Calculated properties

## SrCaO₂ in I4₁/amd
SOGGA11 results
average electron effective mass: 0.58 m₀

## CuCNTe in R3m
PBEsol+D3(BJ) results
average electron effective mass: 0.64 m₀